We ran HSE06 hybrid DFT on the (11-20) surface of InGa3AsSb3 (space group R3m) (8.6 Å film) and found that its calculated smallest direct gap is 1.428 eV. When a (110)-oriented surface of AgYSrSSe2 (space group Cmcm, orthorhombic) (film thickness 11.8 Å) is calculated with HSE06 hybrid DFT, the calculated smallest direct gap is 2.706 eV. When the (11-20) surface of RbLiTeCl6 (space group P312) (9.9 Å film) is calculated with HSE06 hybrid DFT, the calculated smallest direct gap is 3.125 eV. We ran HSE06 hybrid DFT on a 2D sheet of PtSnTiSe6 (space group P312, trigonal) (4 monolayers) and found that its calculated smallest direct gap is 1.288 eV.